{"compound": "amorphous InGaZnO4 surface with OH at an areal density of 6.9 nm⁻²", "system": "surface O atom (bonded to In, and to Ta of the adsorbate; accepting an H bond from O; 0.1 Å above the adsorbate-free surface's top heavy atom) beside intact adsorbed TaCl5, surface coverage 0.86 nm⁻²", "method": "PBEsol ΔSCF on r2SCAN+rVV10 geometries", "remark": "its lab check passed, but had no case like this; one small patch, and a learned potential made the glass; the surface is metastable, as it has a lower form; at best metastable, as a reacted form is lower; a bond of the surface opens", "E_B(O 1s) (adsorbate-free surface E_vac = 0, calibrated to one experimental line) [eV]": 535.26, "O 1s CLS relative to the substrate component [eV]": 0.61}
{"compound": "alpha-quartz SiO2", "system": "point defect Hg_{Si}, net charge -2 e", "method": "r2SCAN meta-GGA", "remark": "such values missed their lab check", "initial-state ΔE_B(O 1s) w.r.t. perfect crystal (one atom at r = 3.4 Å from defect center, higher-valued of 2 site types at this r) [eV]": -1.59, "initial-state O 1s core-level shift ΔE_B with respect to the perfect crystal for the atom at 3.7 Å from the defect centre [eV]": -1.78, "initial-state O 1s core-level binding-energy shift relative to the perfect crystal, averaged over 2 atoms 3.8 Å from the defect center [eV]": -1.52}
{"compound": "gaseous P(iPr)Cl2⁻", "system": "doublet, anion of: dichloro(isopropyl)phosphine", "method": "ωB97X-D3(BJ)", "unpaired spin population on each chlorine from Hirshfeld analysis": 0.09}
{"compound": "clean Si0.75Ge0.25(001)-2×1", "system": "band of the Si-H stretch of SiH bonded to Ge and two Si (one mode per cell) at the reacting site after the step GeH4(g) → GeH3* + H* (at the two atoms of one dimer (bare Si and bare Si)), 2.4 nm² supercell", "method": "DFT (PBEsol)", "remark": "not checked against measurements; the product may have lower forms", "out-of-plane IR intensity per cell [km/mol]": 13}
{"compound": "diamond cubic Si", "system": "(C_{Si}–Cu_{i}) defect complex, N↑ − N↓ equivalent to 0 μB at q = +1 and 1 μB at q = 0", "method": "HSE06 hybrid DFT", "remark": "one charge is never the lowest (negative U); the pair isn't bound at some charges; such energies were too low in their lab check", "vertical emission energy for radiative electron capture at charge state +1 [eV]": 0.11, "vertical photoionization energy for electron emission from charge state 0 [eV]": 0.16, "vertical emission energy for recombination of a valence band hole with the defect in charge state 0 [eV]": 0.98, "vertical photoionization energy for hole emission from charge state +1 [eV]": 1.03}
{"compound": "Ce-doped monoclinic HfO2 (P21/c) with 6.25% of cation sites substituted", "system": "film constrained in plane to the (001) net of the polar phase, biaxially strained by +2%, own lowest-energy orientation, alloy modeled by one Hf30Ce2O64 SQS", "method": "r2SCAN+rVV10", "beta angle of the monoclinic unit cell [deg]": 99.5, "unit-cell volume per cation site [Å³]": 34.97, "mean biaxial stress (tension positive) [GPa]": -0.1}
{"compound": "the gas-phase reaction Hf(OH)4 → Hf(OH)3 + OH", "method": "ωB97M(2)//PBE0-D3(BJ)", "remark": "not checked against measurements", "bond dissociation enthalpy (BDE) at 298 K [kJ/mol]": 537.1}
{"compound": "breaking of the Y-O bond in a cluster model of Y2O3, Y(OH)F(H2O)-OY(OH)2(H2O), on reaction with H3PO4 in the aqueous phase", "system": "microsolvated by 3 extra waters, 1 mol/L etchant, metal binds the entering ligand first", "method": "LC-ωPBE-D3(BJ)/SMD//B3LYP-D4", "remark": "this method missed its lab check; the vibrations don't confirm a saddle; the metal has fewer neighbors than in many solids, so may react far more easily than its film; the metal may hold too few waters; ωB97M-V's barriers on metals are below measured ones; forms with a further bridge, which can be much lower, were left out", "effective activation Gibbs energy at 25 °C (maximum rise above the lowest preceding minimum, reactants included) [kJ/mol]": 29.4, "log10 k (Eyring, per bond, k in s⁻¹, 25 °C, 1 M etchant)": 7.6}